Within DFT-PBE, the point defect Cl_O in orthorhombic potassium sodium gold oxide KNa₂AuO₂ (space group #58) (dopant: Cl, 12.5%) is found to have an a-axis lattice constant of 5.863 angstrom, a cell length b of 10.92 angstrom, a lattice parameter c of 3.949 angstrom, an average nearest-neighbor distance at the 4-coordinate dopant site of 2.772 angstrom and a volume change per atom of 10.93 %.